DFT results

HSE06 run on rhombohedral Ag₃K₃As₂ [R3̄m, #166], K self-interstitial finished: E(+/0) - E_VBM = 1.61 eV, donor ionization energy (+/0) = 0.03 eV
r2SCAN with HSE06 band edges run on chalcopyrite CdGeP2 [I-42d], Ge vacancy (remark: further charges may be stable) finished: E(2+/0) - E_VBM = 0.31 eV, E_CBM - E(2+/0) = 1.36 eV, acceptor ionization energy (0/-) = 1.43 eV, E_CBM - E(0/-) = 0.23 eV, E(-/2-) - E_VBM = 1.52 eV, E_CBM - E(-/2-) = 0.14 eV
HSE06 run on orthorhombic Hf₂Al₂Ca₂O₉ [Pbcn, #60], Hf-on-Al antisite defect finished: E(2-/3-) - E_VBM = 6.55 eV, E_CBM - E(2-/3-) = 0.29 eV
r2SCAN+rVV10 with HSE06 band edges run on rhombohedral InCdPS [R3m, #160], substitutional Y impurity at the Cd site finished: E(+/0) - E_VBM = 1.56 eV, donor ionization energy (+/0) = 0.01 eV
DD-RSH-CAM run on sillenite Bi₁₂GeO₂₀, O vacancy, site 8c at 0.1 0.1 0.1 (remark: further charges may be stable) finished: E(2+/0) - E_VBM = 3.17 eV, E_CBM - E(2+/0) = 1.10 eV
r2SCAN+rVV10 with HSE06 band edges run on tetragonal Ag₅CsTe₃ [P4₂/mnm, #136], substitutional Ni impurity at the Ag site, site 8i at 0.01 0.4 0 finished: E(+/0) - E_VBM = 0.06 eV, donor ionization energy (+/0) = 0.46 eV
HSE06 run on Ag2CuAsO4 [P1], interstitial O (remark: further charges may be stable) finished: acceptor ionization energy (0/-) = 0.06 eV, E_CBM - E(0/-) = 1.03 eV
r2SCAN with HSE06 band edges run on monoclinic MgSrB₂O₅ [P2₁/c, #14], substitutional Be impurity at the B site, site 4e at 0.18 0.09 0.43 finished: E(+/0) - E_VBM = 0.94 eV, donor ionization energy (+/0) = 5.69 eV, acceptor ionization energy (0/-) = 1.63 eV, E_CBM - E(0/-) = 5.00 eV
r2SCAN with HSE06 band edges run on CuSi2P3 [Cc], Si on Cu's site (remark: further charges may be stable) finished: E(3+/+) - E_VBM = 0.46 eV, E_CBM - E(3+/+) = 0.52 eV
HSE06 run on monoclinic TiBa₂O₄ [P2₁/c, #14], substitutional F impurity at the O site, site 4e at 0.28 0.01 0.57 (remark: further charges may be stable) finished: E(+/0) - E_VBM = 4.50 eV, donor ionization energy (+/0) = 1.27 eV, acceptor ionization energy (0/-) = 5.24 eV, E_CBM - E(0/-) = 0.52 eV
DD-RSH-CAM run on SrCuSbOSe2 [P21/m], F on Se's site, site 2e at 0.58 0.25 0.71 finished: E(+/-) - E_VBM = 1.23 eV, E_CBM - E(+/-) = 0.88 eV, E_CBM - E(-/2-) = 0.32 eV, E(2-/3-) - E_VBM = 1.86 eV, E_CBM - E(2-/3-) = 0.25 eV
HSE06 run on cubic ordered Mg₀.₇₅Zn₀.₂₅S [P4̄3m, #215], Mg self-interstitial (remark: further charges may be stable) finished: E(2+/0) - E_VBM = 3.31 eV, E_CBM - E(2+/0) = 0.79 eV